Calculations on Sc2ZrAuCu2Al3 (Amm2) with DFT-r2SCAN yield a density of 6.263 g/cm³, a mean distance to the nearest neighbour of 2.626 Å, a lattice constant a of 4.050 Å, a lattice constant b of 11.57 Å, a lattice constant c of 6.635 Å and a mean distance from the Au site to its 9 nearest neighbours of 2.701 Å.
Calculations on SiP (R3m) with r²SCAN+rVV10 yield a density of 2.385 g/cm³, a mean distance to the nearest neighbour of 2.262 Å, a lattice constant a of 3.515 Å, a lattice constant c of 23.06 Å and a mean distance from the Si site to its 4 nearest neighbours of 2.287 Å. As measured, SiP (Cmc21) has a density of 2.4 g/cm³ (powder).
Calculations on Na3Au3H4F2 (Cm) with DFT-PBEsol yield a density of 6.563 g/cm³, a mean distance to the nearest neighbour of 1.828 Å, a lattice constant a of 6.370 Å, a lattice constant b of 10.38 Å, a lattice constant c of 5.740 Å and a β of the conventional cell of 110.7 °.
With DFT-r2SCAN, we obtain for Mn2RuAl2Ga (I4mm) a density of 6.795 g/cm³, a mean distance to the nearest neighbour of 2.576 Å, a lattice constant a of 4.335 Å, a lattice constant c of 17.41 Å, a mean distance from Al to its 8 nearest neighbours of 2.611 Å and a mean distance from Ga to its 8 nearest neighbours of 2.605 Å.
With HSE06+D3, we obtain for LaFCl2 (P6_3/mmc) a density of 3.880 g/cm³, a mean distance to the nearest neighbour of 2.692 Å, a lattice constant a of 4.157 Å, a lattice constant c of 13.09 Å and a mean distance from the Cl site to its 6 nearest neighbours of 2.983 Å.
Calculations on ScSb3SeTe5 (Pm) with r²SCAN+D3(BJ) yield a density of 5.953 g/cm³, a mean distance to the nearest neighbour of 2.860 Å, a lattice constant a of 7.320 Å, a lattice constant b of 4.184 Å, a lattice constant c of 10.55 Å and a β of the conventional cell of 103.2 °.
With DFT-r2SCAN, we obtain for Ti3N2 (R-3c) a density of 5.123 g/cm³, a mean distance to the nearest neighbour of 2.066 Å, a lattice constant a of 5.171 Å, a lattice constant c of 14.41 Å and a mean distance from the Ti site to its 4 nearest neighbours of 2.093 Å.
With DFT-PBEsol, we obtain for Zn3S2Se (Immm) a density of 5.644 g/cm³, a mean distance to the nearest neighbour of 2.494 Å, a lattice constant a of 3.582 Å, a lattice constant b of 5.130 Å, a lattice constant c of 10.86 Å and a mean distance from the Zn site to its 6 nearest neighbours of 2.554 Å.